Computed values

Task: estimate the PET-MAD-S 1.6 (machine-learned potential) result for a neutral tellurium vacancy (VTe) (site 2 of 6) in Bi2Ge3Te6 [No. 8] (33 atoms per supercell, pure elements as reference) (remark: doubtful: it includes the strain energy of another functional's geometry).
Answer: defect formation energy 1.62 eV

Q: What does PET-OMAD-S (machine-learned potential) give for neutral antisite aluminum on the platinum sublattice (AlPt) in Al4CuPt [No. 97] (24 atoms per supercell, pure elements as reference)?
A: The defect formation energy is 2.42 eV.